## Br2S2Sn3 (space group C2/m, No. 12)
r2SCAN+rVV10 results
min. optical phonon freq. (Γ point): 40 cm-1
highest optical phonon frequency for q → 0 including the nonanalytic term: 278 cm-1
mean polar phonon frequency: 63 cm-1